Simulation summary

Task: estimate the DFT-r2SCAN result for high-temperature V3O5 (C2/c).
Answer: E_f -2.67 eV atom⁻¹
Experiment gives V3O5 (P2/c) a formation enthalpy of -465 kcal/mol (298 K).

Q: What does DFT-r2SCAN give for Ir₄EuNaP₄ (P4/mmm, #123)?
A: The E_f is -0.78 eV atom⁻¹.

Task: estimate the DFT-r2SCAN result for NiKO₂ (Cmcm, #63).
Answer: E_f -1.33 eV atom⁻¹

Task: estimate the DFT-r2SCAN result for ZnMg₂Li₃N₃ (Imm2, #44).
Answer: E_f -0.65 eV atom⁻¹

Task: estimate the DFT-r2SCAN result for ordered Rb₀.₅Li₀.₅LuTe₂ (R3̄m, #166).
Answer: E_f -1.51 eV atom⁻¹

Task: estimate the r2SCAN+rVV10 result for MnUSiO (P4/nmm, #129).
Answer: E_f -1.58 eV atom⁻¹

Task: estimate the r2SCAN+U result for Mn₃CO₃F₅ (P6̄2m, #189).
Answer: E_f -2.26 eV atom⁻¹

Q: What does DFT-r2SCAN give for CuAcGe (P6₃/mmc, #194)?
A: The E_f is -0.68 eV atom⁻¹.